{"formula": "Zr₃AlN", "sg": "Cmcm", "case": "r2SCAN-relaxed structure, a < c < b", "xc": "LAK", "ρλ along the a axis at constant λ [×10⁻¹⁶ Ω m²]": 8.29, "(ρ₀λ)_b, constant mean free path [×10⁻¹⁶ Ω m²]": 56.8, "(ρ₀λ)_c, constant mean free path [×10⁻¹⁶ Ω m²]": 20.1, "resistivity × mean free path (constant MFP, based on direction-averaged conductivity) [×10⁻¹⁶ Ω m²]": 16.0}
{"formula": "monoclinic niobium ditelluride", "case": "crystal structure from r²SCAN, cell edges b, c, a in order of increasing length", "xc": "DFT-HSE06", "remark": "without dispersion, so weakly bound layers or chains may lie too far apart", "resistivity × mean free path (constant MFP, based on direction-averaged conductivity) [×10⁻¹⁶ Ω m²]": 41.8}
{"formula": "Au₃Zn (R2)", "case": "r²SCAN geometry, cell setting with c < b < a", "xc": "DFT-PBEsol", "ρλ along the a axis at constant λ [×10⁻¹⁶ Ω m²]": 23.3, "(ρ₀λ)_b, constant mean free path [×10⁻¹⁶ Ω m²]": 17.9, "(ρ₀λ)_c, constant mean free path [×10⁻¹⁶ Ω m²]": 18.9, "resistivity × mean free path (constant MFP, based on direction-averaged conductivity) [×10⁻¹⁶ Ω m²]": 19.8}
{"formula": "HfTe3", "sg": "P21/m", "case": "r2SCAN structure, axes b < a < c", "xc": "DFT-HSE06", "remark": "without dispersion, so weakly bound layers or chains may lie too far apart", "resistivity × mean free path (constant MFP, based on direction-averaged conductivity) [×10⁻¹⁶ Ω m²]": 38.9}
{"formula": "La3Nb2N6", "sg": "I4/mmm", "case": "r2SCAN structure", "xc": "r2SCAN with spin–orbit coupling", "ρλ along the a axis at constant λ [×10⁻¹⁶ Ω m²]": 25.0, "(ρ₀λ)_c, constant mean free path [×10⁻¹⁶ Ω m²]": 531, "resistivity × mean free path (constant MFP, based on direction-averaged conductivity) [×10⁻¹⁶ Ω m²]": 36.7}
{"formula": "skutterudite BaPt₄Ge₁₂", "case": "geometry optimized at the r²SCAN level", "xc": "DFT-PBEsol", "ρλ at constant λ [×10⁻¹⁶ Ω m²]": 19.4}
{"formula": "ZrSi2", "sg": "Cmcm", "xc": "LAK", "remark": "not checked against measurements", "ρλ along the a axis at constant λ [×10⁻¹⁶ Ω m²]": 22.1, "(ρ₀λ)_b, constant mean free path [×10⁻¹⁶ Ω m²]": 42.5, "(ρ₀λ)_c, constant mean free path [×10⁻¹⁶ Ω m²]": 18.2, "orientation-averaged ρ₀λ figure of merit in the constant-mean-free-path approximation [×10⁻¹⁶ Ω m²]": 24.2}
{"formula": "ZrMoP", "sg": "P6̄2m", "case": "geometry optimized at the r²SCAN level", "xc": "DFT-HSE06", "ρλ along the a axis at constant λ [×10⁻¹⁶ Ω m²]": 39.9, "(ρ₀λ)_c, constant mean free path [×10⁻¹⁶ Ω m²]": 17.0, "resistivity × mean free path (constant MFP, based on direction-averaged conductivity) [×10⁻¹⁶ Ω m²]": 27.5}
{"formula": "Pd₂PbBi", "sg": "Cm", "case": "geometry optimized at the r²SCAN level, axis convention c < a < b", "xc": "r2SCAN with spin–orbit coupling", "resistivity × mean free path (constant MFP, based on direction-averaged conductivity) [×10⁻¹⁶ Ω m²]": 21.4}
{"formula": "LuPtGe", "sg": "Pnma", "case": "structure optimized with r2SCAN, axes chosen so that c > a > b", "xc": "DFT-HSE06", "ρλ along the a axis at constant λ [×10⁻¹⁶ Ω m²]": 20.7, "(ρ₀λ)_b, constant mean free path [×10⁻¹⁶ Ω m²]": 11.7, "(ρ₀λ)_c, constant mean free path [×10⁻¹⁶ Ω m²]": 26.9, "resistivity × mean free path (constant MFP, based on direction-averaged conductivity) [×10⁻¹⁶ Ω m²]": 17.6}
{"formula": "BaGaGe", "sg": "P6₃/mmc", "case": "geometry optimized at the r²SCAN level", "xc": "DFT-r2SCAN", "ρλ along the a axis at constant λ [×10⁻¹⁶ Ω m²]": 23.0, "(ρ₀λ)_c, constant mean free path [×10⁻¹⁶ Ω m²]": 30.2, "resistivity × mean free path (constant MFP, based on direction-averaged conductivity) [×10⁻¹⁶ Ω m²]": 25.0}
{"formula": "ZrB₁₂ (zirconium dodecaboride)", "sg": "Fm3̄m", "case": "geometry optimized at the r²SCAN level", "xc": "DFT-r2SCAN", "ρλ at constant λ [×10⁻¹⁶ Ω m²]": 13.1}